DFT results

| Crystal | Symmetry | Method | Remark | ΔE relative to the ZB phase [meV atom⁻¹] |
|---|---|---|---|---|
| wurtzite InP | P6₃mc, no. 186 | GFN1-xTB (tight binding) | - | 12.64 |
| rock salt AlAs | - | LDA | doubtful: it includes the strain energy of another functional's geometry | 210.9 |
| ZnSe | P4₂/mnm, no. 136 | WC | doubtful: it includes the strain energy of another functional's geometry | 53.93 |
| rock salt MgTe | - | HSE06 | doubtful: it includes the strain energy of another functional's geometry | 73.60 |
| wurtzite CdO | P63mc | LDA | doubtful: it includes the strain energy of another functional's geometry | -11.86 |
| GaAs | P6₃/mmc, no. 194 | GFN1-xTB (tight binding) | - | 255.2 |
| wurtzite GaSb | P6₃mc, no. 186 | RPA@r²SCAN | - | 11.19 |
| wurtzite BP | P6₃mc, no. 186 | RPA@r²SCAN | - | 15.39 |